Compound  Symmetry  Case  Functional  Remark  Result
Sr2CuAsO6  Fm-3m  indium atom occupying an arsenic lattice site (InAs), substitution level 1/4  DFT-PBEsol  -  substitution energy 2.3 eV
InTe  R3m  sheet, 3 layers  PBE+D3(BJ)  doubtful  electron affinity 4.1 eV